compound	functional	d_min(adatom–Fe) at the saddle point of the lowest-energy hopping path [Å]	Δz from the clean surface's topmost atom, at the saddle point of the hop with the lowest activation energy [Å]	net atomic charge from Bader analysis at the saddle of the easiest hop [e]	magnitude of the Hirshfeld atomic spin population N↑ − N↓ of the adatom at the easiest hop's saddle point [Bohr magnetons]
Y monomer on Fe(100)	RPBE	2.52	1.68	1.12	0.27